Calculated properties

At the r2SCAN-D4//ωB97X-D3(BJ) level, GeI → Ge + I (gas phase) (remark: not checked against measurements; an atom's spin-orbit lowering may be too small) shows a bond dissociation energy D_0 of 3.02 eV.

According to r2SCAN-D4//ωB97X-D3(BJ), the gas-phase dissociation SnMe2(tBu) → SnMe(tBu) + CH3 (remark: not checked against measurements) has a bond dissociation energy D_0 of 1.70 eV.

According to r2SCAN-D4//ωB97X-D3(BJ), the gas-phase dissociation Hf(vinyl)4 → Hf(vinyl)3 + C2H3 (remark: not checked against measurements) has a bond dissociation energy D_0 of 3.46 eV.

According to ωB97M-V//ωB97X-D3(BJ), the gas-phase dissociation BeBr2 → BeBr + Br (remark: not checked against measurements) has a bond dissociation energy D_0 of 4.86 eV.

At the r2SCAN-D4//ωB97X-D3(BJ) level, the gas-phase dissociation SnCl4(OMe2) → SnCl4 + Me2O (remark: not checked against measurements) shows a bond dissociation energy D_0 of 0.38 eV.

At the PBE0-D3(BJ)//ωB97X-D3(BJ) level, the gas-phase dissociation Si(OMe)2(OtBu) → Si(OMe)2 + OtBu (remark: not checked against measurements) shows a bond dissociation energy D_0 of 2.87 eV.

According to B2GP-PLYP-D3(BJ)//ωB97X-D3(BJ), the SeI2 + I channel of gas-phase SeI3 dissociation (remark: not checked against measurements) has a bond dissociation energy D_0 of 0.39 eV.

According to CCSD(T)//ωB97X-D3(BJ), the removal of PH3 from gaseous GeCl2(PH3) to leave GeCl2 (remark: not checked against measurements) has a bond dissociation energy D_0 of 0.35 eV.